DFT-PBE predicts that MgCdAlIn3S8 (space group R3m) has an enthalpy of mixing ΔH_mix from the F4̄3m end members MgCdIn₄S₈ and MgCdAl₄S₈ of 13.17 meV/atom.